{"formula": "gaseous Co(thd)2", "case": "thd: 2,2,6,6-tetramethyl-3,5-heptanedionato", "xc": "PBE0-D3(BJ)", "energy of the doublet relative to the quartet [kJ/mol]": 45.5}
{"formula": "gaseous Ir(CH3O)F5", "xc": "r2SCAN-D4//ωB97X-D3(BJ)", "remark": "the doublet is spin-contaminated, so the true gap may be twice this; strong spin-orbit coupling is left out", "energy of the doublet relative to the quartet [kJ/mol]": 39.2}
{"formula": "gaseous IrF5I", "xc": "r2SCAN-D4//ωB97X-D3(BJ)", "remark": "the doublet is spin-contaminated, so the true gap may be twice this; strong spin-orbit coupling is left out", "energy of the doublet relative to the quartet [kJ/mol]": 40.8}